Simulation summary

compound & symmetry & method & volumetric elastic modulus [GPa] & modulus of rigidity (G) [GPa] & E [GPa] \\
\hline
ThRu$_{2}$Ge$_{2}$ & No. 139 & r²SCAN & 164 & 78 & 203 \\